Crystal; Symmetry; Case; Method; Electron affinity (EA) [eV]
delafossite copper aluminum oxide; R-3m, #166; (11-20) surface plane, 7.1 Å film; r2SCAN+D3(BJ); 2.73
Li3As; P63/mmc; (0001) surface, 3.9 Å film; TASK; 0.46
ScBi2S4Cl; C2/m; (010) surface, 3.9 Å film; vdW-DF-cx; 4.15
Na2TlAs; P21/m, #11; (010) surface plane, 9.1 Å film; DFT (r2SCAN); 2.87